Crystal & Space group & Case & Method & Result \\
\hline
gamma-GaSe & R3m & neutral Se interstitial, under +2% of biaxial strain in the (0001) plane, 64-atom cell & PBE+D3(BJ) & maximum host-atom displacement Δr$_{max}$ 1.054 angstrom \\
B2 ScAg & Pm$\bar{3}$m & - & LDA & average DOS within approximately ±0.2 eV of the Fermi level 0.876 states/eV per atom; avg. Fermi velocity v$_{F}$ 4.270 10⁵ m/s \\
CoNiAl2 & P4/mmm & - & PBEsol & average DOS within approximately ±0.4 eV of the Fermi level 0.553 states/eV per atom; DOS spin polarization near E$_{F}$ 0.82 %; isotropic shear modulus μ (Hill approximation) 71.89 GPa; VRH-averaged elastic modulus E 190.0 GPa; mixing enthalpy with respect to Pm$\bar{3}$m CoAl and Pm$\bar{3}$m NiAl 20.14 meV per atom; Poisson's ratio from the Hill-averaged bulk and shear moduli 0.322 \\
Sc3AlN4 & R-3m & - & r²SCAN & V/N 10.6 Å3/atom \\